Simulation summary

CdHg3S3Te [R3m] | HSE12+SOC | reciprocal of the direction-averaged inverse hole effective mass 0.158 m_e
MnPtBr6 [R-3] | r²SCAN+rVV10 | net spin moment 0.0 μ_B/atom
TaW2Mo3 [P4/mmm] | WC | calculated E_g 0.0 eV
In₃ZnBa [I4mm, #107] | MACE-MPA-0 (machine-learned potential) | average volume per atom 28 Å^3/atom